Computed values

At the PBE+D3(BJ) level, the neutral aluminum vacancy (6-fold site) in theta-Al$_{2}$O$_{3}$ (30-atom supercell) shows a total spin magnetic moment of the cell of 3 μB and a maximum local spin moment of 0.438 μB. According to rev-vdW-DF2, a neutral molybdenum-on-sulfur antisite (site 3 of 3) in WMoS$_{3}$Te [P3m1, #156] (24-atom supercell) has a total spin magnetic moment of the cell of 2 μB and a maximum local spin moment of 1.572 μB. At the PBEsol level, the neutral scandium vacancy in yttrium scandium aluminum nitride (Y$_{2}$ScAlN$_{4}$) [R3m, #160] (32-atom supercell) shows a total spin magnetic moment of the cell of 1.096 μB and a maximum local spin moment of 0.112 μB. At the PBE level, the neutral arsenic vacancy in ordered AlAs$_{0.5}$P$_{0.5}$ [P-4m2, #115] (32-atom supercell) shows a total spin magnetic moment of the cell of 0.925 μB and a maximum local spin moment of 0.033 μB. At the LDA level, gallium replacing lead in massicot (PbO) (on 1 of 16 sublattice sites) shows a total spin magnetic moment of the cell of 1 μB and a maximum local spin moment of 0.570 μB. According to PBE, a neutral boron-on-phosphorus antisite in B$_{6}$N$_{5}$P [R3, #146] (48-atom supercell) has a total spin magnetic moment of the cell of 2 μB and a maximum local spin moment of 0.645 μB. According to PBEsol, a neutral N vacancy (site 4 of 8) in GeSi2N4 [Pm] (28-atom cell) (remark: doubtful) has a total spin magnetic moment of the cell of 0.457 μB and a maximum local spin moment of 0.066 μB. According to PBE, the neutral sulfur vacancy in manganese sulfide (MnS) [R-3m, #166] (28-atom supercell) has a total spin magnetic moment of the cell of 0.000 μB and a maximum local spin moment of 4.055 μB.